triclinic Ag1 Li1 Mg1 Se3 Si1 Te1 (space group P1, no. 1) / DFT (PBEsol) / θD^el: 205.0 K
monoclinic Bi2 Cl1 In1 Se4 (space group C2/m, no. 12) / DFT (PBEsol) / θD^el: 193.9 K